DFT results

trigonal Pb₂CdSeTe₂ in P3m1, neutral vacant Te site (Va(Te)) (next to 3 Cd and 3 Pb), periodic cell with 24 atoms / r2SCAN / mean outward relaxation of the nearest neighbours around the defect: -0.029 Å / maximum host-atom displacement: 0.368 Å
orthorhombic CaAlB₃O₇ in Cmme, neutral Al-on-B antisite (Al(B)) (site 2 of 2), periodic cell with 48 atoms / r2SCAN / mean outward relaxation of the nearest neighbours around the defect: 0.215 Å / maximum host-atom displacement: 0.272 Å